First-principles data

crystal, symmetry, case, functional, remark, result
EuBa3H4Cl4, I4mm, -, LDA+U, doubtful: it includes the strain energy of another functional's geometry, enthalpy of mixing ΔH_mix from the P4/nmm end members EuHCl and BaHCl 12.38 meV atom⁻¹
MgZn2WO6, R3, "neutral H interstitial, 40-atom cell", optB88-vdW, "doubtful: a missing or small moment may come from starting with too little spin, or none", total magnetization of the cell 0.002 μ_B; largest on-site spin moment 0.000 μ_B
In4AgLa5, P4/mmm, -, hybrid DFT (HSE06), -, calculated electronic band gap 0.0 eV
TlGdS2, R-3m, -, DFT-PBEsol, -, calculated largest energy gap near the Fermi level 0.703 eV; calculated energy separation between the highest filled and lowest empty states 0.703 eV
MnTiO4, P2/c, "V(Ti)^{0}, 24-atom simulation cell, with respect to the elemental phases", BEEF-vdW, not the ground state; doubtful: it includes the strain energy of another functional's geometry, E_f 11.5 eV
AlInMg6, P4/mmm, "Ag(Mg) (next to 2 Al, 2 In and 8 Mg), with 4.17% silver", hybrid DFT (HSE06), -, mean density of states in a window of roughly ±0.4 eV centred on EF 0.353 states/eV per atom
Hg2Cd2MgS5 (100) surface, Imm2, 6.2 Å thin film, HSEsol, -, calculated direct band gap 1.940 eV
CuI, -, sheet, DFT-PBEsol, -, electron affinity χ 2.6 eV